First-principles data

Task: estimate the r²SCAN result for indium gold aluminum germanide (In$_{3}$AuAl$_{3}$Ge$_{2}$) (P$\bar{6}$2m, hexagonal) (biaxially strained by -2.4% in the (10$\bar{1}$0) plane).
Answer: lattice constant c 4.158 Å, ρ 7.202 g/cm3, mean distance to the closest neighbouring atom 2.724 Å, minimum distance from In to its nearest neighbors 2.822 Å, distance from In to its farthest first-shell neighbor 3.804 Å and ε$_{⊥}$ (normal to the (10$\bar{1}$0) plane) 3.324 %

Q: What does r²SCAN give for barium chromium oxide (BaCrO$_{4}$) (I4$_{1}$/a, tetragonal) (-1% uniaxial strain parallel to [100])?
A: The lattice constant c is 13.25 Å, the ρ is 4.467 g/cm3, the mean distance to the closest neighbouring atom is 1.840 Å, the minimum distance from Cr to its nearest neighbors is 1.655 Å, the distance from Cr to its farthest first-shell neighbor is 1.658 Å and the mean transverse normal strain is 0.435 %.
Measurements on unstrained BaCrO4 (orthorhombic, Pnma) find a density of 4.498 g/cm³ (288 K).